1. amorphous SiO2 between TaN(001) electrodes with 4.0 more O per nm², model's 22 Ta atoms bonded to five N and one O in the electrode in a stack: PBEsol on r²SCAN geometries (remark: atoms' shifts narrowly missed their lab check; one small model of the interface) average initial-state shift of the tantalum 4f binding energy with respect to its mean value inside the electrode 0.40 eV, minimum initial-state contribution to the Ta 4f binding-energy shift, measured from the mean line inside the electrode 0.08 eV, maximum initial-state ΔEB(Ta 4f) relative to the mean EB inside the electrode 0.71 eV
2. amorphous Ta2O5 between TiN(001) electrodes with 5.2 more O per nm², model's 17 Ta atoms bonded to six O in the amorphous Ta2O5 in a stack: PBEsol on r²SCAN geometries (remark: atoms' shifts narrowly missed their lab check; one small model of the interface; the shift's zero is unsure by a few tenths of an eV) mean Ta 4f initial-state CLS with respect to the average line position 3–5.5 Å from the metal in a-Ta2O5 0.00 eV, min. initial-state Ta 4f BE shift vs. the mean BE in a-Ta2O5, 3–5.5 Å from the metal -0.38 eV, highest Ta 4f binding energy shift without final-state screening, with zero at the mean line in amorphous Ta2O5 at a distance of 3 to 5.5 Å from the metal 0.84 eV